[DFT (r2SCAN)] ordered BaSn0.5Ge0.5 (P21/m, monoclinic): worst-axis ρ_0λ = 245 ×10⁻¹⁶ Ω m²
[r²SCAN+rVV10] intermetallic Ba5Ga2Bi5 (C2/m, monoclinic): worst-axis ρ_0λ = 94.0 ×10⁻¹⁶ Ω m²
[DFT (r2SCAN)] Zr3CTe3 (P21/m, monoclinic): worst-axis ρ_0λ = 431 ×10⁻¹⁶ Ω m²
[DFT (r2SCAN)] iridium gallium silicide Ir5Ga2Si (Pbam, orthorhombic): worst-axis ρ_0λ = 37.5 ×10⁻¹⁶ Ω m²
[DFT (r2SCAN)] niobium nickel phosphide NbNiP (Pnma, orthorhombic): worst-axis ρ_0λ = 45.4 ×10⁻¹⁶ Ω m²
[DFT (r2SCAN)] ruthenium silicide RuSi (P21/c, monoclinic): worst-axis ρ_0λ = 33.8 ×10⁻¹⁶ Ω m²
[DFT (r2SCAN)] HfTiCu2Si4 (P4mm): worst-axis ρ_0λ = 19.1 ×10⁻¹⁶ Ω m²
[DFT (r2SCAN)] intermetallic ScZn4 (I4/mmm, tetragonal): worst-axis ρ_0λ = 11.6 ×10⁻¹⁶ Ω m²
[DFT (r2SCAN)] BaPd6Ga4 (P-6m2): worst-axis ρ_0λ = 20.8 ×10⁻¹⁶ Ω m²
[DFT (r2SCAN)] Zn2In2F7 (C2/m): worst-axis ρ_0λ = 467 ×10⁻¹⁶ Ω m²
[DFT (r2SCAN)] intermetallic La2HfPd9 (P4/mmm, tetragonal): worst-axis ρ_0λ = 28.5 ×10⁻¹⁶ Ω m²
[DFT (r2SCAN)] HfZrBiP (P63mc): worst-axis ρ_0λ = 47.8 ×10⁻¹⁶ Ω m²
[DFT (r2SCAN)] V2B (I4/mcm): worst-axis ρ_0λ = 14.4 ×10⁻¹⁶ Ω m²
[DFT (r2SCAN)] cobalt zinc germanide Co6Zn5Ge (P2/m, monoclinic): worst-axis ρ_0λ = 14.0 ×10⁻¹⁶ Ω m², spin polarisation of the current = 65 %
[DFT (r2SCAN)] CoRuTe4 (P21/c): worst-axis ρ_0λ = 68.8 ×10⁻¹⁶ Ω m², spin polarisation of the current = 74 %
[DFT (r2SCAN)] titanium cobalt germanide Ti4Co4Ge7 (I4/mmm, tetragonal): worst-axis ρ_0λ = 34.1 ×10⁻¹⁶ Ω m²
[DFT (r2SCAN)] yttrium nickel silicide Y3Ni2Si3 (Cmcm, orthorhombic): worst-axis ρ_0λ = 45.8 ×10⁻¹⁶ Ω m²
[DFT (r2SCAN)] holmium aluminum silicide Ho2AlSi2 (Immm, orthorhombic): worst-axis ρ_0λ = 25.9 ×10⁻¹⁶ Ω m²
[DFT (r2SCAN)] Fe4Ni15Ge (P4/mmm): worst-axis ρ_0λ = 17.7 ×10⁻¹⁶ Ω m², spin polarisation of the current = 68 %
[DFT (r2SCAN)] titanium iron silicide Ti3Fe4Si4 (Immm, orthorhombic): worst-axis ρ_0λ = 29.1 ×10⁻¹⁶ Ω m²
[DFT (r2SCAN)] ordered Zr3In0.5Al0.5 (P4/mmm, tetragonal): worst-axis ρ_0λ = 17.6 ×10⁻¹⁶ Ω m²
[DFT (r2SCAN)] Co2CaSiP (I4mm, tetragonal): worst-axis ρ_0λ = 16.6 ×10⁻¹⁶ Ω m²
[DFT (r2SCAN)] scandium nickel phosphide ScNi3P2 (C2/m, monoclinic): worst-axis ρ_0λ = 32.6 ×10⁻¹⁶ Ω m²
[DFT (r2SCAN)] intermetallic ZnInGa6 (P4/mmm, tetragonal): worst-axis ρ_0λ = 8.02 ×10⁻¹⁶ Ω m²
[DFT (r2SCAN)] Ni4Cu5 (I4/mmm): worst-axis ρ_0λ = 8.13 ×10⁻¹⁶ Ω m², spin polarisation of the current = 54 %
[DFT (r2SCAN)] intermetallic TiNi6Zn5 (P2/m, monoclinic): worst-axis ρ_0λ = 26.9 ×10⁻¹⁶ Ω m²
[DFT (r2SCAN)] intermetallic Ba2CuAg (Amm2, orthorhombic): worst-axis ρ_0λ = 28.9 ×10⁻¹⁶ Ω m²
[DFT (r2SCAN)] intermetallic La2Pd5Zn2 (P4/mmm, tetragonal): worst-axis ρ_0λ = 16.9 ×10⁻¹⁶ Ω m²
[DFT (r2SCAN)] zirconium indium sulfide Zr2InS (R3m, rhombohedral): worst-axis ρ_0λ = 43.5 ×10⁻¹⁶ Ω m²
[DFT (r2SCAN)] intermetallic Li5Hg4Pb (P4/mmm, tetragonal): worst-axis ρ_0λ = 18.0 ×10⁻¹⁶ Ω m²
[DFT (r2SCAN)] intermetallic ScHf4Zn5 (P4/mmm, tetragonal): worst-axis ρ_0λ = 40.8 ×10⁻¹⁶ Ω m²
[DFT (r2SCAN)] Ta4Mo3Cr (P4/mmm): worst-axis ρ_0λ = 12.3 ×10⁻¹⁶ Ω m², spin polarisation of the current = 1 %